First-principles data

Formula	Method	Remark	Adatom–S bond length (shortest) at the most stable site [angstrom]	Δz from the clean surface's topmost atom, at the most stable binding site [angstrom]	Bader charge at the most stable site [e]	abs(ms) of the adatom from Hirshfeld partitioning, lowest-energy adsorption site [μB]
lone Sb adatom on an octahedrally coordinated (1T) SnS2 monolayer	r2SCAN+rVV10	may depend on the cell and k-mesh	2.45	1.75	0.73	0.05
lone Cl adatom on an octahedrally coordinated (1T) ZrS2 monolayer	r2SCAN+rVV10	-	2.51	1.77	-0.37	0.38
a single Hf adatom on monolayer WS2	r2SCAN+rVV10	the adatom is metastable, as it's lower once it enters or rearranges the surface; functionals disagree on its spin	2.44	1.65	1.08	2.05